Simulation summary

Formula; Case; Theory; Remark; Total energy difference with respect to the polar Pca2_1 polymorph [meV per formula unit]
Ba/W co-doped tetragonal Hf₀.₅Zr₀.₅O₂ (P42/nmc) with 6.25% Ba and 6.25% W on the cation sites; stress-free, Hf₁₄Zr₁₄Ba₂W₂O₆₄ SQS supercell, one configuration; r2SCAN+rVV10; "this method missed its lab check; the tetragonal cell is distorted, and is tetragonal only on average"; -18.6